| compound | space group | system | functional | remark | result |
|---|---|---|---|---|---|
| cubic Co₂Hf | Fd3̄m, No. 227 | - | WC | - | density of states within about 0.2 eV of the Fermi level 1.346 states/eV per atom; largest spin moment on one atom 0.000 μB |
| hexagonal ordered Si₀.₅Ge₀.₂₅Sn₀.₂₅ | P6̄m2, No. 187 | -1.2% biaxial strain in the (0001) plane | optB88-vdW | - | density of states within about 0.2 eV of the Fermi level 0.126 states/eV per atom |
| cubic Rh₂As | Fm3̄m, No. 225 | - | PBEsol | - | density of states within about 0.2 eV of the Fermi level 0.358 states/eV per atom; mean Fermi velocity 7.800 10⁵ m/s; shear modulus (Hill average) 76.40 GPa; Young's modulus (Hill average) 204.7 GPa; elastic constant C11 378.0 GPa; elastic constant C12 130.8 GPa |
| monoclinic ZnPdSr₂Si₆ | Cm, No. 8 | at 5 GPa | PBE | - | density of states within about 0.2 eV of the Fermi level 0.230 states/eV per atom |
| HfWSi4 | Amm2 | on the lattice of TiWSi4 | vdW-DF-cx | - | density of states within about 0.2 eV of the Fermi level 0.427 states/eV per atom |
| cubic MgCNi₃ | Pm3̄m, No. 221 | - | r2SCAN | - | density of states within about 0.2 eV of the Fermi level 0.839 states/eV per atom |
| V3Co | Pm-3n | - | PBE | doubtful | density of states within about 0.2 eV of the Fermi level 0.754 states/eV per atom |
| monoclinic ordered VSe₀.₅S₀.₅ | C2/m, No. 12 | - | LDA | - | density of states within about 0.2 eV of the Fermi level 0.967 states/eV per atom |
| W2CO | P-6m2 | on the lattice of Nb2CO | r2SCAN | - | density of states within about 0.2 eV of the Fermi level 0.410 states/eV per atom; mean Fermi velocity 5.741 10⁵ m/s |
| tetragonal Zn₂SrGe₂ | I4/mmm, No. 139 | - | r²SCAN+rVV10 | - | density of states within about 0.2 eV of the Fermi level 0.179 states/eV per atom |
| SnVS₂Se₂ | - | two-dimensional (2D) nanosheet, +0.75% uniaxial strain in its plane, at right angles to a shortest lattice vector | PBE | - | density of states within about 0.2 eV of the Fermi level 0.506 states/eV per atom; spin polarisation near the Fermi level 60.52 %; largest spin moment on one atom 0.916 μB; energy relative to the unstrained cell 0.333 meV/atom; uniaxial stress, positive in tension 0.471 N/m |
| Pb4SiIBr3 | P-43m | - | PBE | doubtful | density of states within about 0.2 eV of the Fermi level 0.314 states/eV per atom |
| WMoN2 | P3m1 | - | PBEsol | - | density of states within about 0.2 eV of the Fermi level 0.677 states/eV per atom; mean Fermi velocity 3.517 10⁵ m/s |
| orthorhombic NiCo₄Fe₅ | Cmmm, No. 65 | +2.4% biaxial strain in the (001) plane | RPBE | - | density of states within about 0.2 eV of the Fermi level 0.885 states/eV per atom; spin polarisation near the Fermi level -70.39 %; largest spin moment on one atom 2.787 μB |
| CsCl-type ZnLa | - | - | PBE | - | density of states within about 0.2 eV of the Fermi level 1.053 states/eV per atom; mean Fermi velocity 3.905 10⁵ m/s; shear modulus (Hill average) 26.25 GPa; Young's modulus (Hill average) 66.37 GPa; elastic constant C11 69.34 GPa; elastic constant C12 35.77 GPa |
| Co2NiIn | I4/mmm | - | PW91 | - | density of states within about 0.2 eV of the Fermi level 1.276 states/eV per atom; mean Fermi velocity 2.259 10⁵ m/s; spin polarisation near the Fermi level -72.60 %; largest spin moment on one atom 1.361 μB |